* Sn₂CGe [R3m], +1.5% biaxial strain in the (0001) plane: LDA mean density of states in a window of roughly ±0.2 eV centred on EF 0.174 states/eV per atom, ΔE vs. the undeformed cell 4.025 meV atom⁻¹, ⟨σ∥⟩ (tension positive) 2.113 GPa
* GeSi₃O₈ [Pmmm]: LDA cell volume per atom 8.1 Å^3/atom
* PtCuSn2 [Pnnm]: PBE mean density of states in a window of roughly ±0.2 eV centred on EF 0.392 states/eV per atom
* Mo2ReS6 [P3m1], -3% biaxial strain in the (0001) plane: PBE+D3(BJ) total magnetic moment per atom 0.00 μB per atom
* perovskite cesium cadmium fluoride, -0.8% biaxial strain in the (001) plane: HSE06 calculated minimum direct band gap 6.825 eV
* nevskite (BiSe) [P-3m1], -0.8% biaxial strain in the (0001) plane: PBE+D3(BJ) ΔE vs. the undeformed cell 0.921 meV atom⁻¹, ⟨σ∥⟩ (tension positive) -0.610 GPa
* Sr2RuSnO6 [C2/m]: MACE-MPA-0 (machine-learned potential) (remark: without LO-TO splitting) highest phonon wavenumber at q = 0 (without LO–TO splitting) 668 cm^-1
* HfCoSi [F-43m], -2.25% biaxial strain in the (110) plane: revTPSS total magnetic moment per atom 0.28 μB per atom
* BeZn₃S₄ [P3m1], -1% biaxial strain in the (11-20) plane: PBE0@PBE calculated minimum direct band gap 4.625 eV
* PbTiS₄ [Cmmm]: PBEsol mean density of states in a window of roughly ±0.2 eV centred on EF 0.403 states/eV per atom
* MnMoN₂ [P-6m2], at 9 GPa: PBEsol volumetric change -2.543 %
* tetragonal barium titanate, -1% biaxial strain in the (001) plane: PBEsol out-of-plane strain ε⊥ for the (001) orientation 1.347 %
* Hg₂SeTe [R3m]: PBE cell volume per atom 33.8 Å^3/atom
* KCs₃BrICl₂ [P4/mmm], +4.5% shear strain between [001] and [100]: LDA directionally averaged hole effective mass (harmonic mean) 0.888 m_e, ΔE vs. the undeformed cell 1.032 meV atom⁻¹, stress in shear 0.175 GPa
* GeWO₅ [Pmma]: PBE (remark: doubtful) mean density of states in a window of roughly ±0.4 eV centred on EF 0.160 states/eV per atom
* MgAlSe₂I [P2/m], +1.8% shear strain between [001] and [010]: PBEsol (remark: without LO-TO splitting) highest phonon wavenumber at q = 0 (without LO–TO splitting) 377 cm^-1
* NbSiC₂ [P6₃mc]: PBE mean density of states in a window of roughly ±0.2 eV centred on EF 0.430 states/eV per atom
* wurtzite BeO [P63mc], -1.6% uniaxial strain along [0001]: PET-OMAD-S+D3(BJ) (machine-learned potential) ΔE vs. the undeformed cell 2.561 meV atom⁻¹, σ (uniaxial, tension positive) -7.454 GPa
* Nb₂AsP [Cm], -4.5% uniaxial strain along [100], other dimensions held: PET-MAD-S 1.6 (machine-learned potential) ΔE vs. the undeformed cell 26.64 meV atom⁻¹, σ (uniaxial, tension positive) -12.08 GPa
* Zn₅Se₂Te₃ [I-4m2]: LDA cell volume per atom 25.6 Å^3/atom
* In₂V₂O₃S₃ [C2], +1.6% biaxial strain in the (001) plane: CHGNet 0.3.0 (machine-learned potential) cell volume per atom 18.0 Å^3/atom
* Al3Cu5 [P2/m], on the lattice of Ni3Cu5: PBE average nearest-neighbor distance ⟨dNN⟩ 2.478 Å, Al-site bond length averaged over the 12 nearest neighbours 2.534 Å
* L12 LuAl₃, on the lattice of LuGa3: PBE Poisson's ratio νH in the Hill approximation 0.191, polycrystalline P-wave velocity 5.234 km s⁻¹, polycrystalline shear wave velocity 3.234 km s⁻¹, Debye temperature from elastic constants 399.6 K
* zinc-blende SiGe [F-43m]: PBEsol calculated minimum direct band gap 1.575 eV